With HSE06 ΔSCF on r²SCAN geometries, we obtain for a Ga atom (neighbours O at 1.83, 1.88 and 1.89 Å; H at 1.58 Å; nearest metal In at 3.07 Å; 1.58 Å from the defect) at an O vacancy holding two H (charge 0; as two H on metals; the missing O was bonded to 2 In and 2 Ga; nearest metals Ga at 1.6 Å, Ga at 1.9 Å, In at 2.9 Å, In at 3.4 Å and In at 3.5 Å) in amorphous In-Ga-Zn oxide (In:Ga:Zn = 3:2:1) (remark: not checked against measurements; a learned potential made the glass; includes a lasting rearrangement of the glass) a core-level Ga 2p binding-energy shift (relative to its element's mean in the defect-free film) of 0.11 eV.
With r²SCAN + transition-state theory, we obtain for interstitial hydrogen in amorphous indium gallium oxide (In:Ga = 1:2) (remark: a learned potential made the glass; the activation energy is too high, to judge by measurements) a standard deviation over samples of the activation energy of the defect's diffusivity (charge +1, 100 to 400 °C) of 0.14 eV.
With ωB97X-D3(BJ), we obtain for the gas-phase abstraction Rh(MeCp)(chd) + F → Rh(cyclo[C(CH2)CHCHCHCH])(chd) + HF (chd: 1,3-cyclohexadiene) an activation entropy at 298 K and 1 bar (from separated reactants, doublet path) of -142.3 J/(mol K) and a zero-point contribution to the activation enthalpy (from separated reactants, doublet path) of -11.1 kJ/mol.
With r²SCAN on HSE06 geometries, we obtain for Ir_Si in β-trisilicon tetranitride (#176) (charge -2, spin 1/2, about C1 symmetry, nucleus: Si with 4 N at 1.63 to 1.75 Å, 3.16 Å from the atom with the most spin) (remark: the ground state is unsure; the isotropic part lacks core polarization) an isotropic ²⁹Si hyperfine coupling a of -8.15 MHz and an axial ²⁹Si hyperfine coupling b (A∥ = a + 2b) of -1.12 MHz.
Calculations on the etch step (*O)3Si(OCH3) + HF(g) → (*O)3SiF + CH3OH(g) (HF replacing OCH3) on α-SiO₂ (cristobalite) (101) functionalized with 4.9 OCH₃ groups per nm² (1.63 nm² surface cell) with r²SCAN+rVV10 (remark: this method missed its lab check on barriers) yield an activation barrier (from the adsorbed state) of 1.19 eV, a transition-state energy (relative to the separated reactants) of 0.63 eV and a reverse barrier (from the adsorbed products) of 1.35 eV.
With HSE06 hybrid DFT, we obtain for P on Si's site with added H near the interface of HfO2 on Si(001) (3.1 Å into the Si from interface 1, the upper (001) face of Si against HfO2) (remark: one site in one model; shallow levels aren't counted; its depth differs with its charge) a stable charge across the gap of Si of 2 e.
Calculations on CH₃N(CH₂)CH₂ adsorbate on Al/Cu-terminated θ-phase CuAl₂(101) with r²SCAN+rVV10//rev-vdW-DF2 (remark: the same calculation in rev-vdW-DF2 missed its lab check) yield a formation energy (against CH4(g), NH3(g) and H2(g)) of 3.25 eV.
With ωB97X-D3(BJ), we obtain for the transition state of the gas-phase reaction Ru(C2H5)Cp(CO)2 + Si(NH2)4 → Ru(C2H5)(NH2)(CO)2 + Si(NH2)3(cyclo[CHCHCHCHCH]) (singlet path, step 2 of 2; second reactant: a molecular model of an amino group; surface modeled: silicon nitride) (remark: another of the model's groups binds in the highest saddle, which may lie too low) a Si-C distance (bond that the reaction forms) of 1.91 Å and a Si-C Mayer bond order (bond that the reaction forms) of 0.95.
Calculations on the gas-phase ligand exchange SiH₂Cl₂ + SiH₄ → 2 SiH₃Cl with ωB97X-D3(BJ) yield a Si-H distance (new bond in the product) of 1.48 Å, a Si-H Mayer bond order (new bond in the product) of 0.95, a Si-Cl distance (new bond in the product) of 2.05 Å, a Si-Cl Mayer bond order (new bond in the product) of 1.13 and a Hirshfeld charge on the Si in the product of 0.34 e.
With r²SCAN on r²SCAN+rVV10 geometries, we obtain for a Br atom (bonded to Ti, and to Al of the surface; Br-Ti 2.77 Å, Br-surface Al 2.39 Å; one of 2 alike) of intact adsorbed TiBr4 on clean α-Al₂O₃(0001) slab (0.73 nm⁻² coverage) (remark: partly dissociated, with a bond stretched by over 18%) a Bader charge of Br (ground state) of -0.69 e, a Bader charge of Br (with the core hole, counting its charge) of 0.02 e and an adsorbate's gain of Bader electrons with the core hole (which overstates the charge transfer) of 0.22.
With r²SCAN+rVV10//rev-vdW-DF2, we obtain for the reaction Ti(CH3)Cl3* → TiCl3* + CH3* on Si-terminated C54-TiSi2(111) precovered with 17.6 Ti per nm² (1.36 nm² cell) (remark: the same calculation in rev-vdW-DF2 missed its lab check on clean surfaces' barriers; the program warned about an electronic state; it may split as it lands) an activation barrier from the adsorbed reactant of 0.77 eV.
With r²SCAN on HSE06 geometries, we obtain for the (Hᵢ–Ga_Mg) defect complex in magnesium monoxide (MgO) (charge -1, spin 1/2, about C3v symmetry, nucleus: Ga with 1 H at 1.61 Å, part of the defect and with the most spin) (remark: this charge is never the stable one; the isotropic part lacks core polarization; in a test radical the isotropic part was over 25% off the all-electron value) an isotropic ⁶⁹Ga hyperfine coupling a of 7340 MHz and an axial ⁶⁹Ga hyperfine coupling b (A∥ = a + 2b) of 18.9 MHz.
Calculations on a Ga atom (bonded to 5 O at 1.91 to 2.17 Å) in amorphous ternary oxide containing indium and gallium in a mole ratio of 1 to 5 (defect-free, melt-quenched sample 8) with LAK on r²SCAN geometries (remark: such values missed their lab check; a learned potential made the glass) yield a quadrupole coupling C_Q of ⁷¹Ga of 16.7 MHz.
With ωB97X-D3(BJ), we obtain for gaseous Nb(iPr)F4 (name: tetrafluoro(isopropyl)niobium) a Hirshfeld charge on the Nb atom of 1.02 e, a Hirshfeld charge on the isopropyl ligand of -0.02 e, a least positive Hirshfeld charge on one F atom of -0.25 e and a most positive Hirshfeld charge on one F atom of -0.24 e.
With harmonic transition-state theory on r²SCAN+rVV10//rev-vdW-DF2, we obtain for the surface step H₂* + Br* → HBr* + H* on tetragonal MoSi₂(110) (mixed Mo/Si termination) (remark: the same calculation in rev-vdW-DF2 missed its lab check on barriers) a log10 of the forward rate constant in s⁻¹ (200 °C, per site at unit coverages) of -2.6, a log10 of the forward rate constant in s⁻¹ (300 °C, per site at unit coverages) of 0.0, a log10 of the forward rate constant in s⁻¹ (400 °C, per site at unit coverages) of 1.8 and a log10 of the backward rate constant in s⁻¹ (300 °C, per site at unit coverages) of 12.1.
Calculations on an O atom (neighbours Zn at 1.92 Å (which has 4 O), Zn at 2.07 Å (4 O), In at 2.11 Å (5 O), In at 2.43 Å (5 O); 2.37 Å from the defect) at interstitial H (charge -1; as H on metal; nearest metals In at 1.8 Å, In at 1.9 Å, Zn at 2.9 Å, Zn at 3.0 Å and Zn at 3.2 Å) in amorphous ternary oxide containing indium and zinc in a mole ratio of 1 to 1 with r2SCAN meta-GGA (remark: not checked against measurements; a learned potential made the glass; usually not the lowest form at this charge; without the cell's charged background, about 0.2 eV higher per unit of positive charge; with the core hole its sign may differ) yield an initial-state O 1s binding-energy shift (relative to its element's mean in the defect-free film) of -0.03 eV and an initial-state O 1s binding-energy shift (relative to the same atom without the defect) of -0.47 eV.